Calculated properties

- aluminum nitride AlN, calcium–lithium complex (CaAl–LiAl), charge 0, spin 1/2, about C1 symmetry, nucleus: N with 4 Al at 1.88 to 1.90 Å, 3.49 Å from the atom with the most spin: r2SCAN on HSE06 geometries (remark: in a test radical the isotropic part was over 25% off the all-electron value) ¹⁴N Fermi contact hyperfine constant 5.92 MHz, axial part b of the ¹⁴N hyperfine interaction (A∥ = a_iso + 2b) 1.79 MHz